Calculations on a defect pair of a substitutional Sc impurity at the Hf site and a missing O atom in ZrHfO4 (space group Pc) (-1 charge state, polar o-phase, Hf and Zr ordered on alternate (001) planes, O site with O–Hf = 2.13–2.25 Å (×2) and O–Zr = 2.13–2.26 Å (×2)) with r²SCAN (remark: such values missed their lab check, which had only other elements) yield an initial-state Zr 3d binding-energy shift from the perfect crystal (one atom 2.7 Å from the defect's centre) of -0.57 eV and an initial-state Zr 3d binding-energy shift from the perfect crystal (one atom 2.9 Å from the defect's centre) of -0.44 eV. With r²SCAN, we obtain for a substitutional Li impurity at the Zr site in baddeleyite (ZrO2) (in the q = -1 charge state) (remark: such values missed their lab check, which had only other elements) an initial-state Zr 3d binding-energy shift from the perfect crystal (one atom 3.2 Å from the defect's centre) of -0.34 eV, an initial-state Zr 3d binding-energy shift from the perfect crystal (one atom 3.3 Å from the defect's centre) of -0.10 eV, an initial-state Zr 3d binding-energy shift from the perfect crystal (mean over 2 atoms 3.5 Å from the defect's centre) of -0.27 eV, an initial-state Zr 3d binding-energy shift from the perfect crystal (one atom 3.6 Å from the defect's centre) of -0.45 eV and an initial-state Zr 3d binding-energy shift from the perfect crystal (one atom 3.7 Å from the defect's centre) of -0.13 eV. Calculations on a defect pair of a substitutional P impurity at the Si site and a missing Zr atom in tetragonal ZrSiO4 (space group I41/amd) (in the q = -3 charge state) with r²SCAN (remark: such values missed their lab check, which had only other elements) yield an initial-state Zr 3d binding-energy shift from the perfect crystal (mean over 2 atoms 4.3 Å from the defect's centre) of -1.26 eV and an initial-state Zr 3d binding-energy shift from the perfect crystal (one atom 4.5 Å from the defect's centre) of -0.46 eV.